Calculated properties

Compound, Symmetry, Case, Method, Result
In4AsSb3, P-4m2, -, PET-OMAD-S (machine-learned potential), C44 27.80 GPa; νH 0.297; calculated Vickers hardness (empirical relation) 3.071 GPa; polycrystalline longitudinal sound velocity 3.526 km s⁻¹; isotropic aggregate VS 1.894 km s⁻¹; Debye temperature ΘD from the average sound velocity 196.4 K
Ga3AlP2Sb2, "P3m1, #156", "+2% uniaxial strain along [11-20], other dimensions held", DFT-r2SCAN, average DOS within approximately ±0.2 eV of the Fermi level 0.025 states/eV per atom; E_strained − E_unstrained 3.506 meV/atom; tension-positive uniaxial stress 2.243 GPa
Sb3GaAlN5, "R3m, #160", -, DFT-PBEsol, mean atomic volume 15 Å³ per atom
La2NiZn, "Amm2, #38", "+3% biaxial strain in the (001) plane, other dimensions held", DFT-HSE06, average DOS within approximately ±0.2 eV of the Fermi level 0.743 states/eV per atom; mean Fermi velocity ⟨vF⟩ 2.567 10⁵ m/s; E_strained − E_unstrained 13.94 meV/atom; average in-plane stress (tensile positive) 2.671 GPa